Calculated properties

1. Ag$_6$BaSr$_2$(10-10) (P6/mmm, No. 191), 7.1 Å thick film: HSE (remark: doubtful) work function φ 3.2 eV
2. Cu$_5$Pd$_4$(110) (I4/mmm, No. 139), 5.7 Å thick film: r²SCAN surface energy γ 1.7 J m-2
3. CHf$_2$N$_2$Nb (I4mm, No. 107), Zr$_{\mathrm{Hf}}$ (next to 4 C and 2 N), site fraction 1/10: HISS density of electronic states g(E) within roughly 0.4 eV on either side of the Fermi level 0.245 states/eV per atom
4. BiSe$_5$Y$_6$ (C2/m, No. 12): HSE density of electronic states g(E) within roughly 0.4 eV on either side of the Fermi level 0.387 states/eV per atom
5. BLa$_2$Pd$_4$Pt$_2$ (I4/mmm, No. 139), N$_{\mathrm{i}}$ (q = 0), supercell size: 36 atoms: r²SCAN maximum host-atom displacement 0.420 Å
6. CHf$_3$SiTa (Aem2, No. 39): GGA-PBEsol bulk modulus K 182 GPa
7. Au$_2$CaGa$_2$Zn$_2$ (R-3m, No. 166): r²SCAN E$_f$ -0.4 eV atom⁻¹
8. Ga$_4$S$_2$SeTe (Pm, No. 6): PET-OMat-S+D3(BJ) (machine-learned potential) atomic volume 25 Å³ per atom
9. Al$_3$As$_4$GaIn$_2$N$_2$ (Cm, No. 8): r²SCAN (remark: doubtful: the cell and its end members may not have kept one structure) ΔE$_{mix}$ vs. Cm In$_5$GaN$_2$As$_4$ and Cm Al$_5$GaN$_2$As$_4$ 58.52 meV per atom
10. Pt$_4$SSe$_9$V (P3m1, No. 156): r²SCAN+D3(BJ) cell parameter a 3.687 Å, unit-cell parameter c 26.31 Å
11. Mo$_2$PtRh (P4/mmm, No. 123), Rh$_{\mathrm{Mo}}$ (q = 0), supercell size: 32 atoms: r²SCAN+SOC density of electronic states g(E) within roughly 0.4 eV on either side of the Fermi level 0.737 states/eV per atom
12. tin(II) bromide (SnBr$_2$) (P-3m1, No. 164), 2D sheet, 4 layers thick: r²SCAN+rVV10 electron affinity χ 4.3 eV